Computed values

one HF molecule on free-standing monolayer h-BN with a 16-atom hole (four rings, fused as in pyrene) whose 10 rim atoms each carry one H, the relaxed defect's two sides differ, and one is called the upper by r²SCAN+rVV10 (remark: r2SCAN+rVV10 missed its lab check on the few such cases measured) -> adsorption energy (in its physisorption well on the way out below, negative if bound) -0.299 eV, adsorption energy (in its physisorption well on the upper side on the way in, negative if bound) -0.259 eV, barrier to pass through the sheet from its deepest physisorption well 0.093 eV